Simulation summary

crystal	system	functional	remark	tensile surface stress along the 5.21 Å in-plane lattice vector (compression negative) [N/m]	surface stress perpendicular to the 5.21 Å cell edge (tensile positive) [N/m]	magnitude of the surface shear stress along the 5.21 Å cell edge [N/m]
a free-standing (100) film of 6 cation layers cut from monoclinic (P21/c) Hf0.5Zr0.5O2	Hf and Zr in alternate planes, with 2 HF taken up on each face per 27 Å² cell	r²SCAN+rVV10	not checked against measurements	-0.59	0.98	0.00